formula, symmetry, theory, result
Ac4NiRhBr2, P2/m, r²SCAN+rVV10, wavelength of the reflectance dip 550 nm; reflectance at the dip 30 %
Sr6As2PTe, #14, r²SCAN+rVV10, cell volume per atom 35.7 A^3/atom